Computed values

crystal; case; functional; remark; ε(+2/+1) − E_VBM (orthorhombic HfO2) [eV]
V_O–2F complex near the o-HfO2(100)/a-SiO2 interface; 0.7 Å into the orthorhombic HfO2 from interface 1; TASK; "one site in one model; includes a wider rearrangement of the stack; involves a charge at which the stack's own anions bond to each other; the same calculation in HSE06 missed its lab check"; 0.24